Computed values

Within DFT-r2SCAN, In3AgIr2Y3 (No. 189) is found to have a shear modulus of 37.4 GPa, a Young's modulus of 100 GPa, a Poisson ratio of 0.34, a density of 9.38 g/cm³, a hydrostatic bulk modulus of 102 GPa and a universal anisotropy index of 0.82.

Within r2SCAN+rVV10, Na3Mn2ZrTe6 (C2/m) is found to have a magnetisation of 0.32 T and a spin polarisation at Fermi level of 99 %.